Computed values

Q: What does r2SCAN+rVV10 give for NO adsorbed on a free sheet of graphene (coverage 0.77 per nm², intact)?
A: The closest-contact distance between adsorbate N and surface C atoms not bonded to each other is 2.94 Å and the largest change in N-O bond length on adsorption is 0.003 Å.